| formula | method | remark | energy of the deepest site relative to adsorption on the pristine sheet [eV] |
|---|---|---|---|
| isolated Si atom on unsupported graphene with a DV defect | rev-vdW-DF2 on r2SCAN+rVV10 geometries | barely checked against measurements; bonds of the sheet break open | -6.88 |